Computed values

When Sm2Bi4O9 in P2 is calculated with r2SCAN meta-GGA, the formation energy is -2.09 eV per atom.
When Bi₂Ca₂ORa₂ in Imm2 is calculated with HSE06 hybrid DFT, the calculated band-gap energy is 0.82 eV.
When CoO₃Rh in Pna2₁ is calculated with r2SCAN meta-GGA, the formation energy is -1.06 eV per atom.
When LiLaTiO4 in P4/nmm is calculated with r²SCAN+rVV10, the calculated smallest direct gap is 2.97 eV.
We ran our DFT code (PBEsol) on SiC: 4H-SiC with 1 B, 2 C and 1 O added, and 1 Si removed, in charge state −1, structure 46358a and found that its energy relative to the initial configuration is -0.60 eV.
When the (150) surface of CaAg in Cmcm is calculated with r2SCAN meta-GGA, the γ_surf is 0.67 J/m2.
We ran our DFT code (PBEsol) on Si (top layer: 20 nm, P 4×10²⁰ cm⁻³, substrate: Ga 1×10¹⁸ cm⁻³, anneal: 0.001 s at 1200 °C) and found that its distance the dopant is driven in is 2.58 nm, its sheet resistance R_s is 252 Ω/sq, its dopant roll-off at the junction is 0.416 nm/decade and its active surface doping concentration is 32.5 10¹⁹ cm⁻³.
We ran r²SCAN+rVV10 on the Ba₂Bi(110) surface in I4/mmm (remark: perhaps lowered by a distortion) and found that its γ_surf is 0.44 J/m2.
We ran the study of adsorption in BEEF-vdW (on RPBE's structures) on the Au₈Mg(001) surface in C2/m and found that its BEEF-vdW error estimate for E_ads(O) is 0.24 eV.
When SnSe, doped with 10^19.5 cm⁻³ Na, grown at 500 °C with anion share 1 is calculated with VASP (PBEsol with hybrid band edges), the log10 p (cm^-3) is 19.52, the acceptor binding energy is 0.00163 eV and the thermodynamic supersaturation is -0.192 eV.
We ran HSE06 hybrid DFT on K2SrCl4 in I-42d and found that its calculated band-gap energy is 6.56 eV.
When BaBrHO in Pnma is calculated with r²SCAN+rVV10, the formation energy is -2.24 eV per atom.
When Mg₃O₅Ti₂ in P3̄m1 is calculated with r2SCAN meta-GGA, the elastic shear modulus is 159 GPa and the Young's modulus (Y) is 377 GPa.
When CHA zeolite SiO₂ with 1 bridging S atoms is calculated with PBE perturbation theory for the electronic part and Born charges, with r²SCAN-D4 force constants, the ε_s is 2.94.
When BeLiSi in P6₃/mmc is calculated with DFT (PBE), the formation energy is -0.02 eV per atom.
We ran PET-MAD, on a structure that it relaxed and DFT didn't on the PPt₅Tl(001) surface in P4/mmm and found that its C adsorption energy from a machine-learned potential (structure relaxed with the same potential) is 2.42 eV, its MLIP adsorption energy of CH₃ (MLIP-relaxed structure) is 0.09 eV and its adsorption energy difference E_ads(C) − E_ads(CH₃) from MLIP relaxations is 2.33 eV.